Compound  Symmetry  Theory  Result
Rb2BiSbTe4  R-3m  r²SCAN+rVV10  lowest zone-center optical phonon frequency 25 1/cm; highest phonon frequency at Γ with the non-analytical term correction 160 1/cm
MgNa$_{2}$GeS$_{4}$  No. 7  r²SCAN+rVV10  lowest zone-center optical phonon frequency 74 1/cm; highest phonon frequency at Γ with the non-analytical term correction 459 1/cm; mean polar phonon frequency 168 1/cm